Computed values

- diffusion of Pt along the (11-21)[1-100] symmetric tilt GB in hcp Ru: DFT-PBEsol (remark: the same calculation in r2SCAN missed its lab check) energy difference between substitutional Pt and the most stable state of Pt there 0.00 eV, excess energy of the Pt_Ru–V_Ru defect complex over the most favorable Pt state there 1.91 eV